First-principles data

We ran DFT (r2SCAN) on tetragonal HfTi₃Mo₄N₄ [I4mm] and found that its enthalpy of formation is -1.19 eV per atom.

We ran hybrid DFT (HSE06) on tetragonal Mn₂FeAl₃ [P4/mmm] (remark: doubtful: it includes the strain energy of another functional's geometry) and found that its enthalpy of formation is 0.07 eV per atom.

When monoclinic Al₂YBiO₆ [Cm] is calculated with hybrid DFT (HSE06), the enthalpy of formation is -2.71 eV per atom.

When monoclinic AuNbS₃ [P2₁/m] is calculated with r²SCAN+rVV10 (remark: doubtful: it includes the strain energy of another functional's geometry), the enthalpy of formation is -0.78 eV per atom.

We ran DFT (r2SCAN) on orthorhombic ScInSi₂O₇ [Imma] and found that its enthalpy of formation is -2.91 eV per atom.

We ran DFT (r2SCAN) on BaGa3 [P63/mmc] and found that its enthalpy of formation is -0.43 eV per atom.

When monoclinic Tl₄Cr₂F₂I₃Cl₃ [C2] is calculated with DFT (PBEsol), the enthalpy of formation is -1.08 eV per atom.

We ran DFT (r2SCAN) on LaPdSiGe [Amm2] and found that its enthalpy of formation is -0.89 eV per atom.

We ran DFT (PBEsol) on In6Al3GaP2As8 [C2] and found that its enthalpy of formation is -0.27 eV per atom.

When monoclinic La₄Pt₃AuGe₈ [Cm] is calculated with DFT (PBEsol), the enthalpy of formation is -0.91 eV per atom.

When rhombohedral In₂TeS [R3m] is calculated with r²SCAN+SOC (remark: doubtful: it includes the strain energy of another functional's geometry), the enthalpy of formation is -0.55 eV per atom.

We ran TM on cubic CsLi₃Ta₄S₁₂ [Im-3] (remark: doubtful: it includes the strain energy of another functional's geometry) and found that its enthalpy of formation is -1.04 eV per atom.